Within ωB97X-D3(BJ), gaseous YCl2(OSiMe3)⁺ (doublet, cation of: dichloro(trimethylsiloxo)yttrium) is found to have a q_Hirshfeld(Y) of 0.99 e, a Hirshfeld charge per Cl atom of -0.25 e, a q_Hirshfeld(OSiMe3) of 0.51 e, a Hirshfeld atomic spin population of yttrium of 0.00, a Hirshfeld spin population on each Cl atom of 0.00 and a Hirshfeld spin density on the trimethylsiloxo ligand of 0.99.